Within RPBE ΔSCF on r²SCAN+rVV10 geometries, a surface Ta atom (bonded to 5 N, and to S of the adsorbate; 0.5 Å below the adsorbate-free surface's top heavy atom) beside reacted SOCl2 (split into OS (on Ta) and 2 × Cl (on Ta)) on bare cubic TaN(100), distorted (coverage 0.65 per nm²) (remark: its lab check passed, but had no case like this; the thin slab distorts; the surface is metastable, as it has a lower form; the slab is probably too thin, so it may be 0.4 eV off; its calibration, in a metal, may not carry over; other products may be lower) is found to have a core-level Ta 4f7/2 binding energy (from the Fermi level, calibrated to one measured line) of 23.57 eV.
A surface Ta atom (bonded to 10 Ta, and to O and C of the adsorbate; 0.1 Å above the adsorbate-free surface's top heavy atom) beside intact adsorbed acetylacetone (enol) on clean Ta(110) (surface concentration Γ = 0.81 nm⁻²) was studied in r²SCAN ΔSCF on r²SCAN+rVV10 geometries (remark: its lab check passed, but had no case like this), where its core-level Ta 4f7/2 binding energy (from the Fermi level, calibrated to one measured line) equals 22.23 eV, its core-level Ta 4f7/2 binding-energy shift (relative to the substrate's own line) equals 0.66 eV, its initial-state part of the Ta 4f7/2 shift (relative to the substrate's own line) equals 0.71 eV and its final-state (screening) part of the Ta 4f7/2 shift (relative to the substrate's own line) equals -0.05 eV.